PET-OMat-S (machine-learned potential) predicts that an isolated sheet of Sn3PtS2Se6 has a mixing energy relative to isostructural Pt2SSe3 and Sn2SSe3 sheets of -15.69 meV/atom.